DFT results

Within WC, tetragonal Nb2O5 (niobium pentoxide) [I4/mmm] (remark: doubtful: it includes the strain energy of another functional's geometry) is found to have a ΔHf of -2.6 eV per atom. In experiments on Nb2O5 (phase not stated), the formation enthalpy is -1910 kJ/mol (298 K).

Within PET-MAD-S 1.6 (machine-learned potential), tetragonal Cs2PbSnBr2Cl4 [I4/mmm] is found to have a ΔHf of -1.7 eV per atom.

Within DFT-PBE, DyFe10Si2 [Immm] is found to have a ΔHf of -0.2 eV per atom.

Within DFT-PBEsol, Mn2Zn2N [Cmmm] (remark: not the ground state) is found to have a ΔHf of -0.1 eV per atom.

Within DFT-PBEsol, rhombohedral NaYO2 (sodium yttrium oxide) [R-3m] is found to have a ΔHf of -3.0 eV per atom.

trigonal CoHg5O6 [P3m1] was studied in DFT (LDA) (remark: doubtful: it includes the strain energy of another functional's geometry), where its ΔHf equals -0.4 eV per atom.

Within MACE-MPA-0 (machine-learned potential), In8P3As5 [Pm] (Pm order with 50% unlike pairs) is found to have a ΔHf of -0.2 eV per atom.

Within DFT-PBEsol, Au3In [Pm-3m] is found to have a ΔHf of -0.1 eV per atom.

rhombohedral Li3Nb2Ir3B [R3m] was studied in DFT (LDA) (remark: doubtful: it includes the strain energy of another functional's geometry), where its ΔHf equals -0.2 eV per atom.

rhombohedral Au2In3Sn [R3m] was studied in DFT-PBEsol, where its ΔHf equals -0.2 eV per atom.

tetragonal SrLaCuO4 [I4mm] was studied in DFT-r2SCAN, where its ΔHf equals -2.5 eV per atom.

Within DFT-PBEsol, tetragonal ordered CdS0.8Te0.2 [I-4m2] is found to have a ΔHf of -0.6 eV per atom.

Within PW91, Mg4SSe2Te [Pmm2] is found to have a ΔHf of -1.2 eV per atom.

tetragonal YMn8Fe4 [I4/mmm] was studied in DFT-PBE, where its ΔHf equals 0.0 eV per atom.

Within MACE-MPA-0+D3(BJ) (machine-learned potential), trigonal ScGa2N3 [P3m1] is found to have a ΔHf of -1.0 eV per atom.

tetragonal SnBi2S2Te2 [I-4m2] was studied in DFT-PBEsol (remark: doubtful: it includes the strain energy of another functional's geometry), where its ΔHf equals -0.1 eV per atom.

Within SevenNet-0 (machine-learned potential), orthorhombic ordered Zr0.5Hf0.5O2 [Pmc21] is found to have a ΔHf of -3.3 eV per atom.

orthorhombic WMo2VO8 [Pmm2] was studied in rev-vdW-DF2, where its ΔHf equals -2.1 eV per atom.

CsCl-type CaHg [Pm-3m] was studied in DFT-PBE, where its ΔHf equals -0.6 eV per atom. In the lab, it shows a formation enthalpy of -114 kJ/mol, or -0.589 eV/atom (298 K, Knudsen effusion mass spectrometry).

Within revTPSS, orthorhombic HfVO4 [Pmc21] (remark: doubtful: it includes the strain energy of another functional's geometry) is found to have a ΔHf of -2.7 eV per atom.

θ-Al2O3 [C2/m] was studied in DFT-r2SCAN (remark: doubtful: it includes the strain energy of another functional's geometry), where its ΔHf equals -3.3 eV per atom. In the lab, Al2O3 (phase not stated) shows a formation enthalpy of -1676 kJ/mol (298.15 K).

Within DFT-PBEsol, BaSrNb2O6 [Fm-3m] is found to have a ΔHf of -3.0 eV per atom.

orthorhombic Dy2FeCo2Ga9 [Cmcm] was studied in DFT-PBE, where its ΔHf equals -0.4 eV per atom.

tetragonal La3TiAl2O9 [P4/mmm] was studied in LAK (remark: doubtful: it includes the strain energy of another functional's geometry), where its ΔHf equals -3.6 eV per atom.

trigonal W2NbC3 [P-3m1] was studied in DFT-PBEsol (remark: doubtful: it includes the strain energy of another functional's geometry), where its ΔHf equals -0.1 eV per atom.

rhombohedral Eu2ZnB6O12 [R-3] was studied in PBE+U, where its ΔHf equals -2.9 eV per atom.

Within MACE-MPA-0 (machine-learned potential), cubic MoCd6 [Fm-3m] is found to have a ΔHf of 0.2 eV per atom.

Within PBE+U, trigonal CaCuVF6 [P-31c] is found to have a ΔHf of -3.1 eV per atom.

monoclinic Nb3Ni3SnGeSi2 [Pm] was studied in DFT-r2SCAN, where its ΔHf equals -0.3 eV per atom.

PtAu [Pm-3m] was studied in DFT-PBE, where its ΔHf equals 0.1 eV per atom.

Within DFT-PBE, Hf2Sn3O10 [R-3m] is found to have a ΔHf of -2.2 eV per atom.

Within PBE+U, SrSc2NiO5 [I4/mcm] is found to have a ΔHf of -3.0 eV per atom.